Computed values

Q: What does HSE06, as a correction to r2SCAN+rVV10 give for GaInS2Se (0001) (R-3m) (remark: about 1.8 eV more on a face of like energy)?
A: The HSE06 ionisation potential (IP) for the lowest-energy facet is 5.72 eV and the HSE06 electron affinity is 3.68 eV.

Task: estimate the r²SCAN result for HNi2Pt2 (R-3m).
Answer: shear modulus 85 GPa and E-modulus 225 GPa